Simulation summary

Q: What does r2SCAN+rVV10 on rescaled r2SCAN geometries give for interstitial S in Ni2Al3 (space group P-3m1) (S takes a site of Ni and pushes that atom out, under 1 bar each of H2S and H2, if no compound forms) (remark: not checked against measurements; the lowest interstitial has a host atom off its site, which may take a high barrier to reach; in the undisturbed crystal it would dissolve less, bind to vacancies more strongly and perhaps move faster)?
A: The log₁₀ solubility of S (S/host atomic ratio) at 100 °C is -19.8, the log₁₀ solubility of S (S/host atomic ratio) at 400 °C is -11.9 and the log₁₀ solubility of S (S/host atomic ratio) at 800 °C is -8.1.

Q: What does RPBE on rescaled r2SCAN geometries give for the S interstitial ($\mathrm{S_{i}}$) in Pt (space group Fm-3m) (under 1 bar of S2, if no compound forms) (remark: not checked against measurements; run without spin, though r2SCAN would give the crystal moments; the small cell strains the interstitial, raising its energy)?
A: The log₁₀ solubility of S (S/host atomic ratio) at 100 °C is -32.1, the log₁₀ solubility of S (S/host atomic ratio) at 400 °C is -20.0 and the log₁₀ solubility of S (S/host atomic ratio) at 800 °C is -14.4.

Task: estimate the r²SCAN result for the S interstitial ($\mathrm{S_{i}}$) in ZrSi$_{2}$ (space group Cmcm) (S takes a site of Si and pushes that atom out, under 1 bar each of H2S and H2, if no compound forms) (remark: not checked against measurements).
Answer: log₁₀ solubility of S (S/host atomic ratio) at 100 °C -47.5, log₁₀ solubility of S (S/host atomic ratio) at 400 °C -27.3 and log₁₀ solubility of S (S/host atomic ratio) at 800 °C -17.7